{"compound": "CeCu2La3O8", "space_group": "Amm2", "system": "at p = 2 GPa", "method": "hybrid DFT (HSE06)", "net magnetization [μB per atom]": 0.0}
{"compound": "B5GaN4P2", "space_group": "P-6m2", "method": "hybrid DFT (HSE06)", "theoretical smallest valence-to-conduction band gap at the same k-point [eV]": 1.555}
{"compound": "C4H12Cl2CoN20", "space_group": "P4nc", "system": "at p = 16 GPa", "method": "DD-RSH-CAM", "maximum site-projected spin moment [μB]": 0.912}
{"compound": "Ba4Hf3O10", "space_group": "I4/mmm", "method": "DFT (PBEsol)", "E_f [eV atom⁻¹]": -3.4}